First-principles data

Compound & Space group & System & Method & Remark & Result \\
\hline
AuCd$_{3}$ & #221 & - & DFT (PBE) & - & density of states within about 0.2 eV of the Fermi energy 0.322 states/eV per atom \\
rhombohedral BiAl₃O₆ & R3 & - & DFT (PBE) & - & conduction-band effective mass 0.63 m_e \\
Cd$_{2}$AsCl & #156 & - & PBEsol+D3(BJ) & without LO-TO splitting & top zone-centre optical mode 221 cm-1 \\
ZrSi3O8 & P-4m2 & - & DFT (PBEsol) & - & conduction-band effective mass 0.74 m_e \\
Ta$_{2}$InC & #194 & - & DFT (PBEsol) & - & density of states within about 0.2 eV of the Fermi energy 0.424 states/eV per atom \\
trigonal GaVC₂ & P3m1 & - & DFT (PBEsol) & - & formation energy from the elements 0.48 eV per atom \\
BaCdAsF & #129 & - & DFT (PBEsol) & - & volume 22.7 Å3/atom \\
GdNi4Pb2 & I4/mcm & - & PBE+U & - & net magnetization 1.03 μ_B/atom \\
rock-salt ScN & Fm-3m & - & revPBE & - & D(E$_{F}$) 0.013 states/eV per atom \\
In$_{2}$GaAsSb$_{2}$ & #156 & - & DFT (PBE) & - & formation energy from the elements -0.16 eV per atom \\
PbBi$_{2}$RuO$_{6}$ & #25 & - & SevenNet-0 (machine-learned potential) & doubtful: it relaxed to a cell whose proportions differ from the given one's by over 8% & softest optical mode frequency at q = 0 (negative if unstable) -209.0 cm-1 \\
TaSe$_{2}$ & #194 & - & PBE+D3(BJ) & without LO-TO splitting & top zone-centre optical mode 264 cm-1 \\
gamma′-Fe$_{4}$N & #221 & no spin & PW91 & - & density of states within about 0.4 eV of the Fermi energy 2.104 states/eV per atom \\
Ta$_{3}$CN$_{2}$ & #38 & -1.5% biaxial strain in the (001) plane & DFT (PBEsol) & - & density of states within about 0.2 eV of the Fermi energy 0.213 states/eV per atom \\
HfVSe$_{4}$ & #123 & - & DFT (PBE) & doubtful & density of states within about 0.2 eV of the Fermi energy 0.353 states/eV per atom; spin polarisation near the Fermi level 44.64 % \\
Sr$_{3}$CuFe$_{2}$O$_{6}$ & #123 & - & vdW-DF2 & - & net magnetization 0.52 μ_B/atom \\